At the PBE0-D3(BJ) level, the gas-phase reaction Zn(OtBu)2 + H2O → Zn(OH)(OtBu) + tBuOH shows a magnitude of the imaginary vibrational frequency at the first-order saddle point of 908 cm-1, an O-H distance of the breaking bond at the TS of 1.207 Å, a Zn-O distance of the breaking bond at the TS of 1.951 Å, a d(O-H) of the forming bond in the transition state of 1.219 Å and a d(Zn-O) of the forming bond in the transition state of 1.983 Å.
According to PBE0-D3(BJ), the gas-phase reaction SnH3(NH2) → SnH2 + NH3 has a magnitude of the imaginary vibrational frequency at the first-order saddle point of 1429 cm-1, a Sn-H distance of the breaking bond at the TS of 1.775 Å, a Sn-N distance of the breaking bond at the TS of 2.178 Å and a d(N-H) of the forming bond in the transition state of 1.589 Å.
According to PBE0-D3(BJ), the gas-phase reaction ZnH(SMe) → Zn + MeSH has a magnitude of the imaginary vibrational frequency at the first-order saddle point of 894 cm-1, a Zn-H distance of the breaking bond at the TS of 1.618 Å, a Zn-S distance of the breaking bond at the TS of 2.391 Å and a d(S-H) of the forming bond in the transition state of 2.102 Å.
At the PBE0-D3(BJ) level, the gas-phase reaction BiH2(SMe) → BiH + MeSH shows a magnitude of the imaginary vibrational frequency at the first-order saddle point of 881 cm-1, a Bi-H distance of the breaking bond at the TS of 1.947 Å, a Bi-S distance of the breaking bond at the TS of 2.682 Å and a d(S-H) of the forming bond in the transition state of 1.658 Å.